Computed values

crystal & space group & system & functional & remark & surface energy γ [J m-2] \\
\hline
Ni$_{3}$AuSn$_{6}$ & R$\bar{3}$m & (11$\bar{2}$0)-oriented surface, thickness t = 6.4 Å & r2SCAN+rVV10 & - & 1.06 \\
CdSnZn$_{2}$Te$_{4}$ & C2/m & (100)-oriented surface, thickness t = 20.5 Å & PET-OMat-S (machine-learned potential) & - & 0.12 \\
TiW & Cmme & (110)-oriented surface, thickness t = 3.9 Å & r2SCAN & - & 2.85 \\
CuAl2Se4 & I-42m & (101) surface, 4.8 Å film & LDA & doubtful: it includes the strain energy of another functional's geometry & 0.58 \\
Fe2Co & P-3m1 & (10-10) surface, 3.4 Å film & HSE06 & doubtful: it includes the strain energy of another functional's geometry & 2.59 \\
TiPt$_{2}$Cu & P4/mmm & (110)-oriented surface, thickness t = 4.6 Å & TM & doubtful: it includes the strain energy of another functional's geometry & 1.89 \\
ordered Mg$_{0.2}$Cd$_{0.8}$S$_{0.6}$Te$_{0.4}$ & I$\bar{4}$m2 & (100)-oriented surface, thickness t = 6.5 Å & r2SCAN+D3(BJ)-ATM & - & 0.50 \\
B2 ScAg & Pm-3m & (110) surface, 7.2 Å film & PET-OMat-S (machine-learned potential) & - & 1.03 \\
Cu$_{2}$CdSiS$_{2}$Te$_{2}$ & Fmm2 & (110)-oriented surface, thickness t = 14.4 Å & LDA & doubtful: it includes the strain energy of another functional's geometry & 0.58 \\
YbVO4 & I41/amd & (100) surface, 7.0 Å film & LDA & doubtful: it includes the strain energy of another functional's geometry & 0.68 \\
ordered Mg$_{0.5}$Cd$_{0.5}$S & Pmmn & (010)-oriented surface, thickness t = 10.6 Å & SCAN+rVV10 & doubtful: it includes the strain energy of another functional's geometry & 0.56 \\
IrBiSb & P2$_{1}$/c & (100)-oriented surface, thickness t = 12.2 Å & rev-vdW-DF2 & doubtful: it includes the strain energy of another functional's geometry & 1.01 \\
silver zinc phosphate (AgZnPO$_{4}$) & I$\bar{4}$ & (100)-oriented surface, thickness t = 5.1 Å & HSE06 & - & 0.53 \\
FeCoPt & I4mm & (110) surface, 9.5 Å film & PBEsol & - & 2.52 \\
HfTiCu & P4/mmm & (101)-oriented surface, thickness t = 11.7 Å & PET-MAD-S 1.6 (machine-learned potential) & - & 2.40 \\
ThCr2Si2-type BaRu$_{2}$As$_{2}$ & - & (101)-oriented surface, thickness t = 11.8 Å & r2SCAN & - & 1.32 \\
InAlBSb$_{3}$ & Imm2 & (010)-oriented surface, thickness t = 8.3 Å & PBEsol & - & 0.51 \\
CoNi$_{3}$Cu$_{3}$ & R3m & (11$\bar{2}$0)-oriented surface, thickness t = 6.2 Å & SevenNet-0 (machine-learned potential) & - & 1.75 \\
BaCaPt & P4/nmm & (100)-oriented surface, thickness t = 7.1 Å & PET-OMat-S (machine-learned potential) & - & 0.36 \\
LaY$_{4}$Au$_{5}$ & P4/mmm & (110)-oriented surface, thickness t = 7.5 Å & r2SCAN+SOC & doubtful: it includes the strain energy of another functional's geometry & 1.04 \\
Pr$_{2}$Pt$_{2}$In & P4/mbm & (100)-oriented surface, thickness t = 7.7 Å & PBEsol & - & 1.40 \\
Zn$_{2}$ZrGe$_{2}$ & Cmcm & (110)-oriented surface, thickness t = 11.2 Å & r2SCAN+D3(BJ)-ATM & - & 1.54 \\
BaTiNiAs$_{2}$ & I$\bar{4}$m2 & (100)-oriented surface, thickness t = 6.0 Å & PET-OMat-S (machine-learned potential) & - & 1.05 \\
SrMg$_{2}$PtGa & I4mm & (100)-oriented surface, thickness t = 6.6 Å & PBEsol & - & 0.93 \\